{"compound": "CsHgSb", "space_group": "I4/mmm", "method": "DFT-r2SCAN", "volume [Å³/atom]": 59}
{"compound": "ZnGeO3 ilmenite", "method": "G0W0 with spin-orbit coupling", "calculated band gap [eV]": 5.0}
{"compound": "NaHoF4", "space_group": "C2/m", "method": "r2SCAN0", "remark": "4f levels left out", "calculated least direct gap [eV]": 10.68}
{"compound": "LuCo2Si2", "space_group": "I4/mmm", "method": "DFT-r2SCAN", "bulk modulus [GPa]": 167}
{"compound": "AgScSe2", "space_group": "R3m", "system": "temperature: 300, bands: hse06, carriers: holes, doping: 19", "method": "AMSET without the carriers' screening of phonons (r2SCAN's bands fitted to HSE06's, with spin-orbit coupling)", "mobility of holes at 300 K by AMSET [cm²/(V s)]": 81, "mobility of holes at 300 K by AMSET along the second-best axis [cm²/(V s)]": 103, "share of polar phonons in the pure crystal's scattering of holes at 300 K [%]": 94, "rate at which polar phonons scatter holes in the pure crystal at 300 K [per ps]": 53.2, "mobility with 10¹⁹ holes per cm³ at 300 K by AMSET [cm²/(V s)]": 53, "conductivity with 10¹⁹ holes per cm³ at 300 K by AMSET [S/cm]": 85}
{"compound": "Hg2MoO4", "space_group": "P2/c", "method": "r2SCAN with independent particles and HSE06's gap", "Abbe number": 14.8, "spread of the onset of absorption between polarisations [eV]": 0.43, "electronic permittivity by independent particles": 4.60, "limiting solar efficiency of a film 500 nm thick [%]": 1.0, "absorption coefficient at 589 nm [per μm]": 0.00}
{"compound": "Y4C7", "space_group": "P2_1/c", "method": "DFT-HSE06", "calculated least direct gap [eV]": 1.24, "density [g/cm³]": 4.62, "energy above competing phases [meV/atom]": -34}
{"compound": "Sc3Hf6Ir6PdPt2Bi3Sb6", "space_group": "Imm2", "method": "DFT-r2SCAN", "net magnetic moment [μB/atom]": 0.0}
{"compound": "ErMgHg2(211)", "space_group": "Fm-3m", "method": "DFT (LDA)", "work function [eV]": 3.9}
{"compound": "Pd3Zn4(017)", "space_group": "Immm", "method": "DFT-r2SCAN", "surface energy [J/m2]": 1.3}
{"compound": "Re4FeOs3", "space_group": "P-6m2", "method": "DFT-r2SCAN", "shear modulus [GPa]": 198, "Young's modulus [GPa]": 505}
{"compound": "CoTa2O6", "space_group": "P4_2/mnm", "method": "r2SCAN+U", "net magnetic moment [μB/atom]": 0.0}
{"compound": "Ru4ZnSi3", "space_group": "P4/nbm", "system": "nonmagnetic calculation", "method": "DFT-r2SCAN", "formation energy [eV/atom]": -0.6}
{"compound": "AgZn2AlSe4", "space_group": "I-42m", "method": "DFT-r2SCAN", "shear modulus [GPa]": 24, "Young's modulus [GPa]": 63.8}
{"compound": "NaSr2Ta3O9", "space_group": "P-3c1", "method": "r2SCAN, from the optical spectrum", "plasma energy of the free electrons [eV]": 3.95}
{"compound": "ZnAlNOF6", "space_group": "P3", "method": "r2SCAN+D3", "density [g/cm³]": 3.02, "energy above competing phases [meV/atom]": 34}
{"compound": "CsSiAsTe", "space_group": "P63mc", "method": "a learned potential, on a structure that the potential relaxed and DFT didn't", "volume by a learned potential, on a structure that it relaxed and DFT didn't [Å³ per atom]": 31.81, "formation energy by a learned potential, on a structure that it relaxed and DFT didn't [eV per atom]": -0.605, "energy above rivals by a learned potential, on a structure that it relaxed and DFT didn't [meV per atom]": 15}
{"compound": "TaV3O7", "space_group": "P1", "method": "r2SCAN+U", "density [g/cm³]": 6.20, "energy above competing phases [meV/atom]": 27}
{"compound": "MgWO4", "space_group": "P-1", "method": "DFT-r2SCAN", "formation energy [eV/atom]": -2.6, "lab value": "MgWO4 (P2/c): formation enthalpy -1515.1 kJ/mol (298 K)"}
{"compound": "WRe6Pt", "space_group": "P-6m2", "method": "DFT-r2SCAN", "formation energy [eV/atom]": 0.0}
{"compound": "AlAs", "space_group": "P42/mnm", "system": "(100) surface", "method": "r2SCAN+rVV10", "ionization energy [eV]": 5.8, "lab value": "AlAs (F-43m): ionisation energy 6 eV"}
{"compound": "Tl3Ba5In2O5", "space_group": "P4/mmm", "method": "a learned potential, harmonic, on a structure that the potential relaxed and DFT didn't", "lowest optical phonon at Γ (negative if imaginary) by a learned potential [cm⁻¹]": 24, "highest phonon at Γ without the LO shift by a learned potential [cm⁻¹]": 374, "lowest phonon among the waves that double the cell (negative if imaginary) by a learned potential [cm⁻¹]": -10, "most imaginary phonon (negative, or 0 if there is none) by a learned potential [cm⁻¹]": -10, "top of the phonon spectrum by a learned potential [cm⁻¹]": 414}
{"compound": "ordered CaGe0.25Si0.75N2(110)", "space_group": "P-4", "method": "DFT-r2SCAN", "surface energy [J/m2]": 1.6}
{"compound": "Ca11Si6C6", "space_group": "P2_1/c", "method": "DFT-HSE06", "formation energy [eV/atom]": -0.3}
{"compound": "NaMg4V3O12(114)", "space_group": "I-42d", "method": "DFT-r2SCAN", "remark": "may be polar", "surface energy [J/m2]": 1.1}
{"compound": "Hf6CN5", "space_group": "C2/m", "method": "DFT-r2SCAN", "bulk modulus [GPa]": 273}
{"compound": "V5C2", "space_group": "C2/c", "method": "DFT-r2SCAN", "net magnetic moment [μB/atom]": 0.0}
{"compound": "Sr3LaGe4O12", "space_group": "Im-3m", "method": "r2SCAN+rVV10", "bulk modulus [GPa]": 191}
{"compound": "La2Sc2O5", "space_group": "Imma", "method": "Boltzmann transport with scattering in proportion to the density of states (r2SCAN's bands fitted to HSE06's, with spin-orbit coupling)", "Seebeck coefficient without doping at 300 K, with scattering in proportion to the density of states [μV/K]": 61, "Seebeck coefficient with 10²⁰ electrons per cm³ at 300 K, with scattering in proportion to the density of states [μV/K]": -97, "Seebeck coefficient with 10²⁰ holes per cm³ at 300 K, with scattering in proportion to the density of states [μV/K]": 46}
{"compound": "IrSi2", "space_group": "P4/mmm", "method": "r2SCAN+rVV10", "density [g/cm³]": 9.20, "cohesive energy [eV/atom]": 5.89, "states at Fermi level [per eV per atom]": 0.391}
{"compound": "V6GaAs", "space_group": "Pm-3", "method": "r2SCAN+rVV10", "remark": "the magnetic order is undecided", "largest atomic moment [μB]": 0.13, "magnetisation [T]": 0.12, "size of the spin polarisation at Fermi level [%]": 38, "lead of parallel spins over the best other order [meV per magnetic atom]": 2}
{"compound": "MgScZr2N4", "space_group": "I-4m2", "method": "DFT-r2SCAN", "contrast of the reflectance between polarisations at 633 nm [points]": 11}